DFT results

NbN (space group Fm-3m), in biaxial tension in (100), equal strains in the plane, free along its normal; RPBE (remark: not checked against measurements; in r2SCAN the structure is unstable, or nearly so, even before it's strained; earlier instabilities weren't tested); ideal biaxial strength (first peak of the true stress) 34.2 GPa; engineering biaxial strain at the peak stress 14 %